Computed values

In4Sb3Se (space group I-42m)
functional: r2SCAN+rVV10
heat of formation: -0.21 eV/atom

intermetallic VCo2Pt3 (space group Cmmm)
functional: r²SCAN
heat of formation: -0.32 eV/atom